We ran HSE06 on r2SCAN geometries on an O atom (bonded to 1 In, 1 Ga and 1 Zn; 2.86 Å from the defect) at an O vacancy holding one H (charge -1; as H on metal; the missing O was bonded to 1 In, 1 Ga and 2 Zn; nearest metals Ga at 1.7 Å, Zn at 1.9 Å, In at 2.4 Å, Zn at 2.5 Å and Ga at 3.5 Å) in amorphous InGaZnO4 generated with a cooling rate of 3 K/ps (remark: such values missed their lab check; a learned potential made the glass; it may ionize in a larger cell; metals trap two of the electrons, and in HSE06 such forms are almost never as stable as charge +1) and found that its ¹⁷O C_Q is 4.86 MHz.